Computed values

When diffusion of the pair of substitutional La and a vacancy on Hf sites along the (100) twin boundary in monoclinic HfO2 (charge -5) is calculated with hybrid DFT (HSE06) (remark: the same calculation in r2SCAN missed its lab check; no finite-size charge correction), the migration barrier E$_m$, [010] direction is 3.60 eV, the migration barrier E$_m$, [001] direction is 3.51 eV and the migration barrier along the easiest direction, referenced to bulk is -0.06 eV.

We ran RPBE on r2SCAN geometries on vacancy-mediated migration of Ag in Nb$_4$N$_3$ (niobium nitride) (space group I4/mmm) (Nb-site substitutional–vacancy pair, vacancy also on the Nb site) (remark: not checked against measurements; activation energies built on it missed their lab check) and found that its activation energy for migration within the (001) plane is 3.44 eV, its upper bound on the migration barrier for three-dimensional diffusion is 4.19 eV and its maximum saddle-point energy of the dopant-moving jumps, with the lowest dopant–vacancy pair as zero is 1.82 eV.